Calculated properties

La interstitial in a-SiOCN with 11% H, electron chemical potential at midgap
functional: PBEsol on r2SCAN geometries
remark: not checked against measurements; the glass is a bond-switching model
preferred charge state: 1 e